Computed values

[r2SCAN with spin-orbit coupling, by independent particles and with the shift to HSE06's gap, where absorption reaches 1 per μm] BiZn2VO6 (P-1), gap: HSE06, wavelength: 589, thickness: 500: threshold energy hν for an absorption coefficient of 1 per μm including the spin-orbit interaction = 4.05 eV